Simulation summary

- a-SiO2 with 4.1 surface OH sites per nm², band of the antisymmetric Si-O stretch of O bonded to two Si (one mode per cell) at the reacting site before the step O-H* + O-SiH3* → (O)2SiH2* + H2 (earlier: SiH3(NiPr2) binds at O-H and loses NiPr2 as HNiPr2), 1.5 nm² cell: rev-vdW-DF2 (remark: not checked against measurements; one small patch, and a learned potential made the glass) out-of-plane IR intensity per cell 47 km/mol
- H/Si(110) (H-capped everywhere but the reacting site), band of the twist of BH2 bonded to two Ge (mixed with the wag of H bonded to B and Ge; one mode per cell) at the reacting site after the step B2H6(g) → BH3* + BH3(g) (at two bonded surface atoms (bare Ge and bare Ge)), 1.3 nm² cell: r²SCAN+rVV10 (remark: not checked against measurements; the product may have lower forms) out-of-plane IR intensity per cell 0.6 km/mol